{"formula": "AuICl4", "sg": "C2/c", "xc": "r2SCAN+rVV10", "distance to the convex hull [meV per atom]": 24, "energy of cohesion [eV/atom]": 2.12, "ρ_calc [g/cm3]": 4.19, "ΔEf with SOC [eV/atom]": -0.378}
{"formula": "Ti2V2Mo3", "sg": "R-3m", "xc": "DFT (r2SCAN)", "unsigned quadrupole coupling constant (QCC) of V [MHz]": 0.110, "highest ν_NQR(V) [MHz]": 0.024}
{"formula": "Zr2Ru5B2Sb", "sg": "P4/mbm", "xc": "DFT (r2SCAN)", "color coordinate L*": 77, "CIELAB a*": -2, "CIELAB b*": 0.00, "colour coordinate C* (CIELAB)": 2}
{"formula": "thallium cobalt iodide (Tl2CoI4)", "sg": "P2_1/m", "xc": "r2SCAN+U+rVV10", "highest spin moment in any atom-centred sphere [μ_B]": 2.57}
{"formula": "lead zirconium oxide (PbZrO3)", "sg": "P2_1/c", "xc": "DFT (r2SCAN)", "r²SCAN energy gap without spin-orbit interaction [eV]": 3.40}
{"formula": "Ni4Ti3Ge2Si2", "sg": "Immm", "xc": "DFT (r2SCAN)", "density of states at the Fermi level [per eV per atom]": 0.15}
{"formula": "scandium manganese aluminum silicide (Sc3Mn3Al7Si5)", "sg": "P6_3/mmc", "xc": "DFT (r2SCAN)", "unsigned quadrupole coupling constant (QCC) of Mn [MHz]": 29.0, "highest ν_NQR(Mn) [MHz]": 8.23}
{"formula": "ZrPt4Al3", "sg": "R-3m", "xc": "DFT (r2SCAN)", "Drude plasma frequency [eV]": 4.57, "root mean square (RMS) electron velocity on the Fermi surface [×10⁵ m/s]": 6.41, "interconnect figure of merit ρλ [×10⁻¹⁶ Ω m²]": 17.1, "minimum plasma frequency [eV]": 3.90, "largest principal plasma frequency [eV]": 4.88, "resistivity scaling figure of merit ρλ for the best axis [×10⁻¹⁶ Ω m²]": 15.6}